Compound  Symmetry  Case  Theory  Result
Cs3RbClI3  R-3m  +2% biaxial strain in the (10-10) plane  PBEsol  strain energy per atom 2.519 meV atom⁻¹; avg. in-plane stress (+ = tension) 0.465 GPa
tetragonal NaO4I  I41/a, no. 88  +2.4% uniaxial strain along [110], other dimensions held  LDA  strain energy per atom 1.599 meV atom⁻¹; uniaxial stress σ (positive in tension) 1.526 GPa
hexagonal Li2AuP  P63/mmc, no. 194  +2.4% biaxial strain in the (0001) plane  MACE-MPA-0 (machine-learned potential)  strain energy per atom 9.153 meV atom⁻¹; avg. in-plane stress (+ = tension) 3.720 GPa
tetragonal Ba2TiSnO6  P4/mmm, no. 123  -3% biaxial strain in the (110) plane  rigid-ion Morse (force field)  strain energy per atom 26.46 meV atom⁻¹; avg. in-plane stress (+ = tension) -10.99 GPa